| crystal | symmetry | system | measured | functional | remark | result |
|---|---|---|---|---|---|---|
| FeSe2(001) slab | Pa-3, #205 | film thickness 11.4 Å | - | PBEsol | doubtful | surface formation energy 1.1 J m⁻² |
| SiGeN2O | P21 | - | - | r²SCAN | - | arithmetic mean of the Voigt and Reuss shear moduli 81.69 GPa; isotropic Young's modulus in the Voigt–Reuss–Hill (VRH) scheme 193.9 GPa; ΔE_mix vs. Cmc21 Si2N2O and Cmc21 Ge2N2O 2.674 meV per atom; ν_VRH 0.186; longitudinal sound speed in the polycrystalline material 7.511 km/s; transverse wave speed cT in a polycrystalline solid 4.663 km/s |
| Ge | - | - | - | vdW-DF-cx | - | electronic density of states near the Fermi level (within about 0.4 eV) 0.040 states/eV per atom |
| ordered Ga0.75Al0.25N | Pm, #6 | Ge(Al) center, substitution level 1/4 | Ga0.75Al0.25N (alloy, amorphous): optical gap 4.1 eV (film, from transmission cutoff near 300 nm, UV-visible transmission) | PBEsol | - | theoretical widest gap in the density of states around EF 2.075 eV; theoretical E_gap (HOMO-LUMO) 0.000 eV |
| AlN | P-6m2, #187 | atomically thin sheet, layer count 4 | - | rVV10 | - | energy of cleavage 0.6 J m⁻² |
| polar orthorhombic HfO2(100) slab | Pca21, #29 | film thickness 7.8 Å | - | LDA | doubtful: it includes the strain energy of another functional's geometry | surface formation energy 1.9 J m⁻² |
| HfZrTi2Si4Ge4 | P2 | - | - | r²SCAN | - | formation energy per atom -0.4 eV/atom |
| KGaF4 | I-4m2 | (100) surface, 11.2 Å film | - | LAK | - | ionization potential 9.1 eV |
| Ni2Cu3(10-11) slab | R-3m, #166 | film thickness 4.4 Å | - | PBE | - | net spin moment 0.2 μB per atom |
| GeSiCSn | P3m1 | (11-20) surface, 3.7 Å film | - | PBE+D3 | doubtful: it includes the strain energy of another functional's geometry | surface formation energy 0.9 J m⁻² |
| Nb2C | Pnma | - | Nb2C (Mo2C type, hexagonal, P63/mmc): density 7.85 g/cm³ (calculated from the lattice) | PBEsol | - | unit cell dimension a 10.85 angstrom; b lattice parameter 3.068 angstrom; lattice constant c 4.941 angstrom; ρ_calc 7.986 g/cm3; average nearest-neighbor distance 2.163 angstrom; minimum distance between any two atoms 2.163 angstrom |
| MgCdZn4O6(010) slab | Cm, #8 | film thickness 10.0 Å | - | MACE-MPA-0 (machine-learned potential) | - | surface formation energy 0.8 J m⁻² |
| Pd(111) slab | - | film thickness 4.5 Å | - | PBEsol | - | electronic density of states near the Fermi level (within about 0.2 eV) 2.379 states/eV per atom |
| CuTiO2 | R-3m | (11-20) surface, 5.8 Å film | - | PBEsol | - | surface formation energy 1.2 J m⁻² |
| Y2GeSiO7 | Cm | neutral Si vacancy, 55-atom cell | - | r²SCAN+D3(BJ) | - | net magnetic moment of the simulation cell (spin only) 4 Bohr magnetons; maximum spin magnetic moment on a single atom 1.091 Bohr magnetons |
| GaAl2P3(11-20) slab | P3m1, #156 | film thickness 7.7 Å | - | GLLB-SC | - | theoretical band gap 2.5 eV |